Formula	Symmetry	Case	Functional	Remark	Result
NiS4	P2/m	-	HSE06+D3	-	largest atomic moment 1.18 μB; magnetisation 0.12 T
FeTi2VO7	P-1	-	r2SCANh	-	band gap by r2SCANh 1.36 eV; excess of the least direct gap over the band gap by r2SCANh 0.00 eV
CaTh2I6	C2/m	-	r2SCAN+rVV10	-	density 6.07 g/cm³; cohesive energy 4.00 eV/atom
Gd2Au2In	P4/mbm	-	r2SCAN meta-GGA	the magnetic order is undecided	net magnetic moment 2.97 μB/atom
Na4AsI	I4_1/amd	-	r2SCAN meta-GGA	-	density 2.64 g/cm³; energy above competing phases 27 meV/atom; cohesive energy 2.24 eV/atom
LiSrSF	P4/nmm	-	r2SCAN meta-GGA	-	net magnetic moment 0.00 μB/atom
MnPd3S4	P-43n	-	r2SCAN meta-GGA	-	volume 17.6 Å³/atom
Y4Zn3Sn4	R3m	non-spin-polarized	r2SCAN meta-GGA	-	volume 24.4 Å³/atom